{"formula": "hydroxylated monoclinic HfO₂ (1̄11) facet with 2.3 terminal OH and 2.3 μ-OH groups per nm²", "case": "C atom (in C2H6GaO; bonded to 2 H, C and Ga) of the adsorbed product of the step O-GaEt2* + H2O → O-GaEt(OH)* + C2H6 (earlier: GaEt3 binds at O-H and loses Et as C2H6), surface coverage 0.76 nm⁻²", "xc": "PBEsol ΔSCF on r2SCAN+rVV10 geometries", "remark": "not checked against measurements; the product may have lower forms", "ΔBE(C 1s) relative to C bonded to 2 H, C and Ga in gaseous GaEt3 [eV]": 0.08}
{"formula": "α-cristobalite SiO2(101) with 4.9 single silanols per nm²", "case": "C atom (in C10H26HfN3; bonded to 2 H, N and C; one of 5 alike) of the adsorbed product of the step O-Hf(NEt2)3* → O-Hf(NHEt)(NEt2)2* + CH2=CH2 (earlier: Hf(NEt2)4 binds at O-H and loses NEt2 as HNEt2), coverage 0.61 per nm²", "xc": "r2SCAN ΔSCF on r2SCAN+rVV10 geometries", "remark": "not checked against measurements; the product may have lower forms", "core-level C 1s binding-energy shift (relative to C bonded to 2 H, N and C in gaseous Hf(NEt2)4, a mean over 8 such atoms) [eV]": 0.07, "initial-state part of the C 1s shift (relative to C bonded to 2 H, N and C in gaseous Hf(NEt2)4, a mean over 8 such atoms) [eV]": 0.45, "final-state (screening) part of the C 1s shift (relative to C bonded to 2 H, N and C in gaseous Hf(NEt2)4, a mean over 8 such atoms) [eV]": -0.38}